AM05+SOC predicts that CdMgSi₂Sb₂As₂ [C2] (remark: doubtful: it includes the strain energy of another functional's geometry) has an excess enthalpy over a mechanical mixture of I4̄ MgCdSi₂As₄ and I4̄ MgCdSi₂Sb₄ of 22.83 meV/atom.